DFT results

cubic Sm2O3; r2SCAN shifted to the HSE06 gap (remark: 4f levels left out); refractive index at long wavelengths 1.93; electronic permittivity 3.73; refractive index at 589 nm 1.97; Abbe number 39; onset of direct absorption at 1 per μm 5.30 eV; calculated onset above band gap 0.04 eV
Y2PdPt9 in P4/mmm, #123; r2SCAN; nearest neighbours (Pd–Pt) 2.79 Å; nearest neighbours (Pt–Pt) 2.79 Å; nearest neighbours (Y–Pt) 2.86 Å
La(SeO3)Cl in Pnma; r2SCAN; field gradient Vzz (La) -8.02 ×10²¹ V/m²; field gradient's asymmetry (La) 0.86; quadrupole coupling size (La) 39.9 MHz; highest NQR line (La) 7.88 MHz; field gradient Vzz (Se) -36.0 ×10²¹ V/m²; field gradient's asymmetry (Se) 0.16
Rh2PtCu in I-4m2, #119; r2SCAN; resistivity times mean free path along worst axis 15.3 ×10⁻¹⁶ Ω m²
Li3Ag(NO3)4 in R32; r2SCAN; electron density of states mass 3.3 m_e; effective density of conduction states at 300 K 1.5e+20 per cm³; distance to the next conduction band 0.63 eV; hole mass 11 m_e; hole density of states mass 13 m_e; effective density of valence states at 300 K 1.1e+21 per cm³
Cs2Tl3OsO6 in C2/m, #12; HSE06; calculated band gap 0.37 eV
Ni2Ge in P-62m, #189; HSE06; calculated band gap 0.00 eV
NaCuThTe3 in Cmcm, #63; r2SCAN+rVV10; hole mass (along a) 0.34 m_e; hole mass (along c) 1.5 m_e; hole mass (along b) 14 m_e